| formula | space group | system | method | remark | result |
|---|---|---|---|---|---|
| MoPt2-type Ni2V | - | (001) surface plane, 15.0 Å slab | PW91 | - | electronic density of states near the Fermi level (within about 0.2 eV) 1.089 states/eV per atom |
| trigonal ZrCaO3 | P3m1, #156 | biaxially strained by +2% in the ordered crystal's own (0001) plane | LDA | - | length of lattice vector a 3.596 Å; length of lattice vector c 5.451 Å |
| orthorhombic CsO3Cl | Pmn21, #31 | (100) surface plane, 16.4 Å slab | HSE06@PBE | - | calculated smallest direct gap 6.761 eV |
| rhombohedral NiO8ICl | R3, #146 | two-dimensional (2D) nanosheet, 1L | PBE0 | - | maximum atom-resolved spin moment 1.724 Bohr magnetons |
| trigonal VSc2N3 | P-3m1, #164 | (10-10) surface plane, 5.3 Å slab | r²SCAN+D3(BJ) | - | electron work function 2.91 eV |
| cubic TiZrSrBaO6 | F-43m, #216 | - | PBE | doubtful: the cell and its end members may not have kept one structure | alloy formation enthalpy from the Fm-3m parent compounds Ba2ZrTiO6 and Sr2ZrTiO6 3.655 meV atom⁻¹ |
| rhombohedral Al7P4As3 | R3m, #160 | - | PBE | - | calculated maximum bandgap in the neighbourhood of the Fermi energy 1.386 eV; calculated E_LUMO − E_HOMO 1.386 eV |
| cubic SrBa3 | Fm-3m, #225 | - | PET-MAD-S 1.6 (machine-learned potential) | - | polycrystalline shear modulus in the Voigt-Reuss-Hill approximation 4.31 GPa; Young's modulus E in the Hill approximation 10.87 GPa; mixing energy relative to Sr and Ba in the Im-3m structure -1.519 meV atom⁻¹; Poisson's ratio from the Hill-averaged bulk and shear moduli 0.261 |
| hexagonal Rb3B2Ta3O12 | P-62m, #189 | - | LDA | doubtful: it includes the strain energy of another functional's geometry | enthalpy of formation -2.98 eV atom⁻¹ |
| rock-salt BiY | Fm-3m, #225 | (001) surface plane, 9.5 Å slab | PBE | - | electron work function 3.77 eV |
| cubic Zn4TeSe3 | P-43m, #215 | neutral zinc-site vacancy (VZn), 32-atom supercell | PBE+D4 | doubtful: the moment doesn't fit the electron count, so bands are partly filled on this k-mesh | cell spin magnetic moment 0.884 Bohr magnetons; maximum atom-resolved spin moment 0.329 Bohr magnetons |
| orthorhombic TiGeSi | Fdd2, #43 | (010) surface plane, 10.7 Å slab | LDA | - | average nearest-neighbor distance ⟨d_NN⟩ 2.547 Å; z_max − z_min of the slab's atomic positions 8.760 Å; minimum atomic pair distance r_min 2.517 Å |